First-principles data

When the reaction [C2H5O]* + HfCl4 → Cl* + [C2H5O]HfCl3 at a full inhibitor layer of ethanol (bound by EtOH → C2H5O* + ½ H2; 6.7 per nm²) on bare TiN(100) (1.78 nm² cell, gas at 10 Pa) is calculated with transition-state theory on rev-vdW-DF2//r2SCAN+rVV10 (remark: not checked against measurements; from a constrained structure, not a true saddle; in the adsorbed product the ligand only bridges to the surface; the constraint may raise the top; with estimated vibrations), the log₁₀ of the net reaction rate per surface site (s⁻¹) at 150 °C, side reactions ignored is -20.5, the log₁₀ of the net reaction rate per surface site (s⁻¹) at 250 °C, side reactions ignored is -16.8 and the log₁₀ of the net reaction rate per surface site (s⁻¹) at 350 °C, side reactions ignored is -14.2.

When the reaction [C8H17O3P]H* + HfCl4 → [C8H17O3P]HfCl3* + HCl at a full inhibitor layer of octylphosphonic acid (bound by OctPO3H2 → PC8H18O3* + ½ H2; 5.4 per nm²), less one molecule per cell, on clean tungsten (110) surface (10 Pa gas pressure, 1.48 nm² cell) is calculated with transition-state theory on optB88-vdW//r2SCAN+rVV10 (remark: not checked against measurements; from a constrained structure, not a true saddle; the final products' energy is unknown; the reference layer relaxed to a lower form; the top may be a constrained point on the way into the layer; with estimated vibrations), the log₁₀ of the net reaction rate per surface site (s⁻¹) at 150 °C, side reactions ignored is -34.4, the log₁₀ of the net reaction rate per surface site (s⁻¹) at 250 °C, side reactions ignored is -28.0 and the log₁₀ of the net reaction rate per surface site (s⁻¹) at 350 °C, side reactions ignored is -23.6.

We ran transition-state theory on r2SCAN+rVV10 on the reaction Hf(NMe2)4 → HfC8H24N4(H)* (in which the surface's O-H bond parts, with what it took from the surface in brackets; Hf(NMe2)4 = tetrakis(dimethylamido)hafnium) at a full inhibitor layer of pinacolborane (bound by HBpin + H* → BC6H12O2* + H2; 3.3 per nm²) on a-HfO2 (6.7 OH/nm²) (10 Pa gas pressure, 1.19 nm² cell) (remark: not checked against measurements; a higher saddle may lie on the way; one patch of a glass that a learned potential made; the product can fall back, so it assumes a further step that takes 1 s; with estimated vibrations) and found that its log₁₀ of the net reaction rate per surface site (s⁻¹) at 150 °C, side reactions ignored is -38.0, its log₁₀ of the net reaction rate per surface site (s⁻¹) at 250 °C, side reactions ignored is -34.7 and its log₁₀ of the net reaction rate per surface site (s⁻¹) at 350 °C, side reactions ignored is -32.5.

When the reaction O-H* + Ru(EtCp)2 → O-Ru(EtCp)* + EtCpH (Ru(EtCp)2 = bis(ethylcyclopentadienyl)ruthenium) at a full inhibitor layer of 2,2,6,6-tetramethyl-3,5-heptanedione (enol) (bound by Hthd + OH* → C11H19O2* + H2O; 1.4 per nm²) on a-SiO2 (4.1 OH/nm²) (10 Pa gas pressure, 1.45 nm² cell) is calculated with transition-state theory on rev-vdW-DF2//r2SCAN+rVV10 (remark: not checked against measurements; one patch of a glass that a learned potential made; the reference layer relaxed to a lower form; the slab has a lower form; with estimated vibrations), the log₁₀ of the net reaction rate per surface site (s⁻¹) at 150 °C, side reactions ignored is -33.0 and the log₁₀ of the net reaction rate per surface site (s⁻¹) at 250 °C, side reactions ignored is -27.3.